DFT results

## SnZnSeTe [P63mc]
r2SCAN+rVV10 results
a: 4.063 Å
lattice parameter c: 16.68 Å
crystal density: 5.442 g cm⁻³
avg. NN distance r_NN: 2.629 Å

## orthorhombic C2 N2 Te3 [Pnma], 0.5 GPa
evGW0@PBEsol results
theoretical direct band gap: 2.923 eV

## HfSn2TiS8 [C2/m], +1.2% biaxial strain in the (001) plane
PET-MAD-S 1.6 (machine-learned potential) results
energy relative to the unstrained structure: 2.186 meV atom⁻¹
mean in-plane stress σ_∥ (positive = tensile): 1.257 GPa

## trigonal C4 Hf1 Si2 Zr1 [P3m1]
MS2 results
mean atomic volume: 13.1 Å³ per atom